PBEsol gives Ag4As2Ba [#136] a lowest zone-centre optic mode frequency (negative when imaginary) of 52.89 cm-1.